First-principles data

DFT-HSE06 run on sodium thorium phosphide (Na2ThP2) [P-3m1] finished: theoretical direct gap Eg,dir = 2.255 eV, Hill shear modulus = 33.52 GPa, isotropic Young's modulus in the Voigt–Reuss–Hill (VRH) scheme = 82.48 GPa, C11 = 114.3 GPa, C12 = 33.62 GPa, C13 = 28.94 GPa
r²SCAN+D3(BJ) run on C7H4BrNO [P2_1] finished: E_f = 0.0 eV atom⁻¹
HSE06+D3 run on C7H6FN3O4S2 [P1] (remark: doubtful) finished: electron effective mass m* = 5.93 m₀
HSE06+D3(BJ) run on hafnium tantalum tin telluride (HfTaSnTe6) [P3m1] (remark: doubtful: it includes the strain energy of another functional's geometry) finished: E_f = -0.4 eV atom⁻¹
DFT-r2SCAN run on intermetallic CoNi12Ga3 [P4/mmm] finished: volume = 11 Å³/atom
DFT-PBEsol run on Zr2ScFe2Cu [I4mm], +2.4% biaxial strain in the (110) plane finished: volume = 16 Å³/atom
DFT-PBEsol run on TiO [P-62m], +1.5% biaxial strain in the (0001) plane finished: strain-induced change in total energy = 6.440 meV per atom, direction-averaged in-plane stress σip (positive for tension) = 6.701 GPa
GFN1-xTB (tight binding) run on MoTi4CN2 [P-6m2] finished: volume = 12 Å³/atom